{"formula": "reactant complex for gas-phase abstraction from WO2Cl2 by SiH3 to give WO2Cl and SiH3Cl", "case": "in the doublet electronic state", "xc": "ωB97M-V//ωB97X-D3(BJ)", "remark": "not checked against measurements; strong spin-orbit coupling is left out", "relative enthalpy ΔH at 298 K (isolated reactants taken as zero) [kJ/mol]": -26.1}
{"formula": "gas-phase dissociation As(OEt)3 → As(OEt)2 + OEt", "xc": "PBE0-D3(BJ)//ωB97X-D3(BJ)", "remark": "not checked against measurements; a structure keeps a stray imaginary mode", "BDE at 0 K [eV]": 3.10}
{"formula": "gas-phase reaction Ru(dmae)2 → Ru(dmae) + dmae", "case": "dmae: 2-dimethylaminoethoxo", "xc": "ωB97M-V//PBE0-D3(BJ)", "remark": "not checked against measurements; a ground state's spin is unsure", "bond dissociation enthalpy at 298 K [kJ/mol]": 500.8, "ΔG (298 K, 1 bar) [kJ/mol]": 434, "ΔG (500 K, 1 bar) [kJ/mol]": 387, "ΔG (700 K, 1 bar) [kJ/mol]": 341}
{"formula": "a-GaZnO (Ga:Zn = 5:1)", "case": "O atom (of a hydroxyl; neighbours Ga at 1.88 Å (which has 5 O), Zn at 2.20 Å (5 O); H at 0.964 Å; 0.96 Å from the defect) at interstitial H (charge -1; as a hydroxyl; nearest metals Ga at 2.6 Å, Zn at 2.7 Å, Ga at 3.1 Å, Ga at 3.2 Å and Ga at 3.3 Å)", "xc": "r²SCAN ΔSCF", "remark": "a learned potential made the glass; metals trap two of the electrons, and in HSE06 such forms are almost never as stable as charge +1; includes a lasting rearrangement of the glass; without the cell's charged background, about 0.2 eV higher per unit of positive charge", "O 1s core-level binding energy shift relative to the O average in the defect-free film [eV]": -0.14}
{"formula": "cubic zinc telluride", "sg": "F-43m", "case": "γ-line for a rigid shift of 1/6[11-2] on the (111) plane, glide set, n = 2×10²⁰ cm⁻³", "xc": "DFT-r2SCAN", "Burgers vector magnitude of the slip [angstrom]": 2.496}
{"formula": "Co_W with an adjacent Se vacancy in freestanding single-layer 2H-WSe2", "xc": "DFT-HSE06", "remark": "a charge is only barely stable; such values missed their lab check", "trap level Et − Ev (-/2-) [eV]": 2.05, "trap depth Ec − Et (-/2-) [eV]": 0.02, "(-1/-2) transition level referenced to vacuum [eV]": -3.42}
{"formula": "Si–F bond-breaking reaction of Si(OH)3-F with NH3 in water", "case": "1 M etchant, 3 more waters treated explicitly, associative channel", "xc": "PBE0-D3(BJ)/SMD//B3LYP-D4", "remark": "this method missed its lab check", "overall free-energy barrier ΔG‡ (25 °C, largest climb from the reactants or any earlier minimum) [kJ/mol]": 69.4, "common logarithm of the transition-state theory (TST) rate per bond per second in 1 molar etchant at 25 °C": 0.6}
{"formula": "MoO(OH)Cl2 adsorbed on Mo(111)", "xc": "rev-vdW-DF2", "remark": "this method missed its lab check; some starts fell apart, so it may be short-lived", "formation energy w.r.t. Mo(s) + HCl(g) + H2O(g) + H2(g) [eV]": -6.69}